Calculated properties

According to PBEsol, Sc at the symmetric tilt GB in hcp Ru with boundary plane (10-12) and tilt axis [1-210] (solute concentration per unit boundary area: 1.46 nm⁻²) (remark: the same calculation in r2SCAN missed its lab check) has a solute segregation energy from its most stable site in bulk Ru to the most favourable segregation site (negative for exothermic segregation) of -0.88 eV.